| Crystal | Case | Method | Remark | Result |
|---|---|---|---|---|
| amorphous InGaZnO₄ | Zn atom (neighbours O at 1.87, 1.89 and 1.91 Å; nearest metal Ga at 2.98 Å; 2.7 Å from the defect) at an O vacancy (charge +2; the missing O was bonded to 1 In, 2 Ga and 1 Zn; nearest metals Ga at 2.2 Å, Ga at 2.2 Å, In at 2.3 Å, Zn at 2.7 Å and In at 3.3 Å) | HSE06 on r2SCAN geometries | such values missed their lab check; a learned potential made the glass | ⁶⁷Zn NQCC (C_Q) 52.8 MHz; asymmetry ηQ of the quadrupole coupling tensor 0.27 |
| amorphous gallium zinc oxide with an atomic Ga:Zn ratio of 1:5 | Zn atom (bonded to 4 O at 1.94 to 2.03 Å), pristine structure from quench run 1 | r2SCAN meta-GGA | such values missed their lab check; a learned potential made the glass | ⁶⁷Zn NQCC (C_Q) -21.1 MHz; asymmetry ηQ of the quadrupole coupling tensor 0.37 |
| amorphous multicomponent oxide with In, Ga and Zn cations in a mole ratio of 1:1:2 | Zn atom (bonded to 4 O; to 5 O without the defect; 2.37 Å from the defect) at an O vacancy (charge 0; the missing O was bonded to 1 In, 1 Ga and 1 Zn; nearest metals Ga at 1.4 Å, In at 1.8 Å, Zn at 2.4 Å, Zn at 3.2 Å and Zn at 3.3 Å) | r2SCAN meta-GGA | such values missed their lab check; a learned potential made the glass | ⁶⁷Zn NQCC (C_Q) 30.7 MHz; asymmetry ηQ of the quadrupole coupling tensor 0.50 |
| amorphous multicomponent oxide with In, Ga and Zn cations in a mole ratio of 1:1:4 | Zn atom (bonded to 4 O; 3.86 Å from the defect) at an O vacancy holding one H (charge -1; as H on metal; the missing O was bonded to 1 In and 3 Zn; nearest metals Ga at 1.5 Å, In at 1.8 Å, Zn at 2.5 Å, Zn at 2.6 Å and Zn at 3.3 Å) | HSE06 on r2SCAN geometries | such values missed their lab check; a learned potential made the glass; metals trap two of the electrons, and in HSE06 such forms are almost never as stable as charge +1; the sign means little, as η is near 1 | ⁶⁷Zn NQCC (C_Q) 22.0 MHz |